slab model of the monoclinic HfO2 (101) surface (P21/c, free-standing, 12 cation layers), bare surfaces; r2SCAN+rVV10 (remark: not checked against measurements); surface stress along the cell's 5.18 Å edge (positive if tensile): 1.42 N/m; surface stress perpendicular to the cell's 5.18 Å edge (positive if tensile): -0.56 N/m; magnitude of the shear surface stress along the cell's 5.18 Å edge: 0.01 N/m
free-standing (110) slab of tetragonal (P42/nmc) Hf0.5Zr0.5O2 with 6 cation layers, planes indexed in a 3.6 × 3.6 × 5.2 Å lattice, alternating hafnium and zirconium planes, oxygen adatoms bound as peroxide at 2 per 26 Å² on each face; one-shot HSE06 on r2SCAN+rVV10 orbitals and geometries (remark: this method missed its lab check; it may have no barrier to the lower form; only metastable; the k-mesh can miss a band edge); ionisation energy (from the bulk band edge, mean of both faces): 10.29 eV
bare Mo(110), MoO2Cl2 adsorbed on a full inhibitor layer of C6H6 (bound by C6H6 → C6H5* + ½ H2; 2.6 per nm²), 1.54 nm² cell; r2SCAN+rVV10 (remark: not checked against measurements; it binds more strongly between the inhibitors); molecular adsorption energy (negative if bound): -1.63 eV
amorphous oxide with a metal composition of In:Ga:Zn = 1:1:2, Zn atom (with a share of the trapped electrons; neighbours O at 1.96, 1.99 and 2.48 Å; nearest metal Zn at 2.40 Å; 1.63 Å from the defect) at an O vacancy (charge 0; the missing O was bonded to 1 In, 1 Ga and 2 Zn; nearest metals Zn at 1.6 Å, Zn at 1.7 Å, In at 2.1 Å, Ga at 2.9 Å and Ga at 3.7 Å); r2SCAN meta-GGA (remark: a learned potential made the glass; includes a lasting rearrangement of the glass); gain of s electrons in the atom's sphere (relative to the same atom without the defect): 0.13
the gas-phase reaction GeMe3(OEt) → GeMe3(OH) + C2H4; PBE0-D3(BJ); magnitude of the transition state's imaginary frequency: 1751 cm-1; C-H distance in the transition state (breaking bond): 1.504 Å; O-C distance in the transition state (breaking bond): 1.748 Å; O-H distance in the transition state (forming bond): 1.176 Å
bare, unpassivated (-111) surface of the monoclinic polymorph of ZrO2, reacted HF (split into F (on Zr) and H (on O)), areal coverage of 0.75 per square nanometer; r2SCAN on r2SCAN+rVV10 geometries (remark: other products may be lower); shift of the vacuum level by the adsorbate (relative to the adsorbate-free surface): -0.11 eV
He + Bi system (two neutral atoms in free space), lowest state identified, spin-unrestricted SCF; scalar-relativistic r2SCAN; expectation value of S² (0.8 Å apart): 0.75; expectation value of S² (0.9 Å apart): 0.75; expectation value of S² (1 Å apart): 0.75; expectation value of S² (1.1 Å apart): 0.75; expectation value of S² (1.2 Å apart): 0.75; expectation value of S² (1.3 Å apart): 0.75
Ruddlesden-Popper Sr3Ti2O7 with 2 Ba for Sr in 2 formula units, lowest arrangement found, stress-free, space group I4/mmm, the ideal Ruddlesden-Popper cell's axes a ≤ b, single domain at 0 K and fixed strain; DFT (PBEsol) (remark: the same calculation in r2SCAN+rVV10 missed its lab check; functionals disagree over twofold along one direction); lowest principal static permittivity: 32.0; middle principal static permittivity: 371; highest principal static permittivity: 398
single Cl-for-Sc substitution 4.9 Å under the mixed Al–Sc termination of Al3Sc(111), chlorine relaxes away from the ideal site; rev-vdW-DF2; height of Cl above the clean surface's top atoms: -4.13 Å; displacement of Cl from the lattice site: 1.06 Å; distance from Cl to the nearest Al: 2.39 Å; distance from Cl to the nearest Sc: 2.91 Å; Bader charge of Cl: -1.20 e; largest displacement of a host atom: 0.35 Å
Heusler Ni2ZrGa, DFT-r2SCAN optimised crystal structure; HSE06 hybrid DFT (remark: the lattice has imaginary phonons at 295 K in one or more functionals); product ρλ of resistivity and mean free path (constant mean free path): 10.9 ×10⁻¹⁶ Ω m²
bare Cu(111) surface, O atom (in OH; bonded to H, and to 3 Cu of the surface) of reacted H2O2 (split into 2 × OH (on Cu)), areal coverage of 1.14 per square nanometer; RPBE ΔSCF on r2SCAN+rVV10 geometries (remark: other products may be lower); core-level O 1s binding energy (from the Fermi level, calibrated to one measured line): 531.17 eV
low-density a-InGaZnO4 model with ρ = 5.53 g·cm⁻³, In atom (with a share of the trapped electrons; neighbours O at 2.06, 2.11 and 2.14 Å; nearest metal In at 2.87 Å; 2.76 Å from the defect) at an O vacancy (charge 0; the missing O was bonded to 3 In and 1 Ga; nearest metals In at 2.2 Å, Ga at 2.2 Å, In at 2.4 Å, In at 2.8 Å and In at 3.0 Å); LAK on r2SCAN geometries (remark: such values missed their lab check, which had only other elements; a learned potential made the glass); quadrupole coupling C_Q of ¹¹⁵In: -241 MHz; field-gradient asymmetry η: 0.53
wurtzite-type Al0.83Sc0.17N with indium substituted on 4.17% of the cation sites, stress-free, single Al38Sc8In2N48 special quasirandom structure, lowest-barrier path found without constraints for polarization reversal in 48 formula units; HSE06 on r2SCAN+rVV10 geometries; computed band gap (at the transition state): 4.4 eV
SrTiO3 with the perovskite structure, (111) layer biaxially strained by -2%, P-1 space group; DFT-LDA (remark: not checked against measurements); strain energy relative to the stress-free cell: 53.8 meV per formula unit; mean in-plane stress (positive if tensile): -7.9 GPa
Mg and Zr co-doped wurtzite AlN (8.33% and 8.33% of cation sites, respectively), (0001) film, εxx = εyy = +3%, single SQS cell (Al40Mg4Zr4N48); DFT (PBEsol) (remark: the same calculation in r2SCAN+rVV10 missed its lab check); electromechanical coupling kt²: 28.1 %
Al(N(CH3)2)Cl* → AlCl* + N(CH3)2* on the Al/Ni-terminated NiAl(110) surface; RPBE//rev-vdW-DF2 (remark: this method puts whole depositions too far uphill); reaction energy (each species adsorbed separately): 0.88 eV
gas-phase dissociative electron attachment e⁻ + SnMeI3 → SnMeI2⁻ + I; B2GP-PLYP-D3(BJ)//ωB97X-D3(BJ) (remark: not checked against measurements); thermochemical threshold energy at 0 K: -0.63 eV
CO2(a) → CO(a) + O(a) on the Rh(211) surface with a preadsorbed oxygen density of 15.0 atoms/nm², lateral cell area: 1.07 nm²; rev-vdW-DF2 (remark: this method missed its lab check on clean surfaces' barriers; the surface itself rearranges; the barrier may be too high, as the path starts above the reactants' lowest state; the layer rearranges into a higher form than its reference, and a lower one may exist; the search may have missed a lower arrangement of the layer); activation barrier from the adsorbed reactant: 2.50 eV
bare Ru(0001), C atom (bonded to O and Co, and to 3 Ru of the surface; one of 2 alike) of intact adsorbed CoCp(CO)2, coverage 0.99 per nm²; r2SCAN+rVV10 (remark: at best metastable, as a reacted form is lower); bond length C-O: 1.25 Å; bond length C-Co: 1.89 Å; shortest bond length C-Ru (to the surface): 2.12 Å; longest bond length C-Ru (to the surface): 2.17 Å; height above the adsorbate-free surface's top heavy atom: 1.5 Å
interstitial Mo in amorphous Al2O3, net charge 0, mean of per-cell minimum-energy sites; r2SCAN meta-GGA (remark: this method missed its lab check; a learned potential made the glass); distance from Mo to its nearest atom: 2.08 Å
gas-phase ion-pair formation e⁻ + MeCpH → MeCp⁺ + H⁻ + e⁻, parent molecule: 1-methylcyclopentadiene; B2GP-PLYP-D3(BJ)//ωB97X-D3(BJ) (remark: not checked against measurements; a ground state's spin is unsure); thermochemical threshold energy at 0 K: 10.72 eV
reaction Ni(Me-amd)* + H* → Ni* + HMe-amd* on Ni-terminated δ-Ni2Si(100) (axes b < a < c), HMe-amd: N,N'-dimethylacetamidine, Me-amd: N,N'-dimethylacetamidinate; rev-vdW-DF2 (remark: the saddle is only one stage's, and another may be higher; DFT didn't follow the whole path); Ni-N distance in the transition state (breaking bond): 1.89 Å; N-H distance in the transition state (forming bond): 1.59 Å; magnitude of the transition state's imaginary frequency (rigid slab): 707 cm-1; net Bader charge on the adsorbate in the transition state: -0.20 e; zero-point correction to the forward barrier: -0.05 eV
C2H5(ads) → CH3(ads) + CH2(ads) on mixed-terminated (Al/Co) CoAl(110); rev-vdW-DF2 (remark: not checked against measurements); reaction energy (each species adsorbed separately): 0.01 eV
slab of Si(111) whose top-layer atoms are each capped with one H, etch step (*Si)3Si• + F2(g) → (*Si)3SiF + F(g) (the dangling bond taking F from F2), 1.15 nm² slab model; r2SCAN+rVV10 (remark: not checked against measurements; other bonds change too); reaction energy (from the separated reactants to the separated products): -4.16 eV; reaction energy (from the separated reactants to the adsorbed products, before desorption): -7.43 eV; desorption energy of the gaseous product: 3.27 eV
ZB indium phosphide, Sb-on-In substitution, neutral defects at 1e20 cm⁻³; PBEsol (partly with r2SCAN force constants) + T-matrix and Boltzmann transport (remark: the same calculation in r2SCAN missed its lab check; from a small supercell, whose images affect the defect strongly; the force constants are rough); reduction of the lattice thermal conductivity at 300 K: 70 %; added thermal resistivity at 300 K: 46 m K/kW
gaseous RuH2(PF3)3, name: dihydridotris(trifluorophosphine)ruthenium; ωB97M-V//ωB97X-D3(BJ) (remark: not checked against measurements); vertical ionization energy: 9.70 eV; adiabatic ionization energy (the cation is rearranged): 8.04 eV; vertical electron affinity: 1.59 eV; adiabatic electron affinity: 2.23 eV; anion vertical detachment energy: 3.13 eV
distorted cubic TaN(100) without adsorbates, surface Ta atom (bonded to 5 N, and to Cl of the adsorbate; 0.6 Å below the adsorbate-free surface's top heavy atom; one of 3 alike) beside reacted SiHCl3 (split into Cl2HSi (on Ta) and Cl (on Ta)), areal coverage of 0.65 per square nanometer; RPBE ΔSCF on r2SCAN+rVV10 geometries (remark: its lab check passed, but had no case like this; the thin slab distorts; the surface is metastable, as it has a lower form; the slab is probably too thin, so it may be 0.4 eV off; its calibration, in a metal, may not carry over; other products may be lower); core-level Ta 4f7/2 binding energy (from the Fermi level, calibrated to one measured line): 23.88 eV
ZrO2 (polar orthorhombic Pca2₁) doped with Mn on 6.25% of the cation sublattice and charge-balanced by vacancies on 3.12% of O sites, no applied stress, one quasirandom Zr30Mn2O62 supercell, single-domain homogeneous reversal by way of the T phase (P4_2/nmc); r2SCAN meta-GGA (remark: not checked against measurements; probably an upper bound); switching barrier: 28.0 meV per formula unit
the gas-phase dissociative ionization e⁻ + PtMe(cod) → PtMe + cod⁺ + 2 e⁻, cod: 1,5-cyclooctadiene; r2SCAN-D4//ωB97X-D3(BJ) (remark: not checked against measurements); thermochemical threshold energy at 0 K: 10.82 eV
nitrogen substituting for oxygen in amorphous indium gallium zinc oxide (In:Ga:Zn = 3:2:1), averaged over 4 defect sites whose anion is coordinated to 1 In and 2 Ga, electron chemical potential at the CBM, atomic reservoirs ½N2 and ½O2; HSE06 hybrid DFT (remark: a learned potential made the glass; not checked against measurements, and a related check on crystals missed; a single hole may be bound too weakly); formation energy (charge 0): 4.55 eV
wurtzite beryllium oxide, Ta-on-Be substitution; DD-RSH-CAM (remark: spin-orbit coupling matters here, and is left out; less sure for a partly filled d or f shell; a charge may not be stable; an unsure finite-size correction; the host's gap may be too wide); transition level above valence band (-4/-5): 11.38 eV; transition level below conduction band (-4/-5): 0.29 eV
InTaS2 [No. 194], DFT-r2SCAN optimised crystal structure; DFT (PBEsol) (remark: without dispersion, so weakly bound layers or chains may lie too far apart); product ρλ of resistivity and mean free path (constant mean free path, along a): 19.4 ×10⁻¹⁶ Ω m²; product ρλ of resistivity and mean free path (constant mean free path, along c): 35.3 ×10⁻¹⁶ Ω m²; product ρλ of resistivity and mean free path (constant mean free path, from the conductivity's mean over directions): 22.8 ×10⁻¹⁶ Ω m²